First-principles data

We ran PBEsol on rhombohedral Mg3Zn3S4Se2 (space group R3, No. 146) ((1+1) SL) and found that its harmonic mean of the directional hole effective masses is 0.396 m₀.
When hexagonal La2O3 (space group P-3m1) is calculated with PBEsol (remark: doubtful), the conduction-band effective mass is 1.28 m₀.